Simulation summary

1. ordered Sc0.125Al0.875N (space group Cm, no. 8), P substituting for Al (PAl), ordered compound, not a random alloy, Wyckoff site 2a, 4 × N at d_avg = 1.91 Å: DD-RSH-CAM (remark: a charge may not be stable) emission width at 300 K (hole capture at charge -1) 0.78 eV
2. α-gallium sesquioxide, Fe substituting for Ga (FeGa): DFT-HSE06 (remark: a charge may not be stable; this method missed its lab check on levels) emission width at 300 K (electron capture at charge +1) 0.75 eV